Simulation summary

Within rev-vdW-DF2, Cl adsorbed on the Ni/Si-terminated (111) surface of NiSi with 2.6 preadsorbed H atoms per nm² (surface cell area 1.16 nm²) (remark: the layer rearranges into a higher form than its reference, and a lower one may exist) is found to have a nearest-neighbour Cl_ads–Si_surf distance of 2.10 Å.
An O atom (bonded to 3 In and 1 Zn; 3.93 Å from the defect) at interstitial H (charge -1; as a hydroxyl; nearest metals Ga at 2.6 Å, In at 2.7 Å, In at 2.7 Å, Zn at 2.8 Å and Zn at 2.8 Å) in amorphous indium gallium zinc oxide with an atomic ratio of In:Ga:Zn = 3:1:2 was studied in LAK on r²SCAN geometries (remark: such values missed their lab check; a learned potential made the glass; metals trap two of the electrons, and in HSE06 such forms are almost never as stable as charge +1; includes a lasting rearrangement of the glass), where its nuclear quadrupole coupling constant C_Q of ¹⁷O equals -1.37 MHz.